formula	space group	case	method	remark	result
pentatitanium trisilicide	P6$_3$/mcm	substitutional vanadium impurity at the Ti site, most favorable crystallographically distinct site	r²SCAN	not checked against measurements	solution energy of V relative to bulk V and bulk Ti 0.04 eV
Hf interstitial in a-W$_{36}$Si$_{14}$N$_{50}$	-	optimized from starting points in the largest free-volume pockets, avg. over sites	PBEsol on r2SCAN geometries	not checked against measurements; a learned potential made the glass; an estimate, as the glass settled further at some sites	solution energy with bulk hafnium as the reference state -2.74 eV
Os	P63/mmc	N trapped at a vacancy, N next to 3 Os, including the vacancy's formation, N taken from N2 gas	r²SCAN	not checked against measurements	heat of solution without zero-point correction 4.41 eV; ZPE-corrected solution energy 4.43 eV
amorphous Y2Si2O7	-	one Kr atom, at one cell's lowest site, centred 2.44 Å from the nearest atom of the undisturbed glass, closest contact Kr to O 2.82 Å	r2SCAN+rVV10	not checked against measurements; a learned potential made the glass; bonds of the glass change	incorporation energy relative to the isolated gas species (negative if bound) 0.86 eV; ZPE correction to E$_{sol}$ 0.02 eV
molybdenum monocarbide	P$\bar{6}$m2	substitutional Mn impurity at the Mo site, rich limits from the elemental reference phases or the onset of spontaneous vacancy formation, neglecting secondary compound phases	r²SCAN	not checked against measurements	heat of solution of bulk manganese at the Mo-rich limit 1.49 eV; heat of solution of bulk manganese at the C-rich limit 1.06 eV
GeO$_2$ (amorphous)	-	one H2O molecule, lowest-energy solute site in one amorphous cell, centred 2.35 Å from the nearest atom of the solute-free host, minimum solute–host separation r(H–O) = 1.74 Å	rev-vdW-DF2 on r2SCAN+rVV10 geometries	not checked against measurements; a learned potential made the glass	incorporation energy relative to the isolated gas species (negative if bound) -0.81 eV
zirconium monocarbide	Fm$\bar{3}$m	substitutional K impurity at the Zr site	RPBE on r2SCAN geometries	not checked against measurements	solution energy of K relative to bulk K and bulk Zr 9.52 eV
niobium diboride	P6/mmm	substitutional In impurity at the B site	optB86b-vdW on r2SCAN geometries	not checked against measurements	solution energy of In relative to bulk In and bulk B 7.49 eV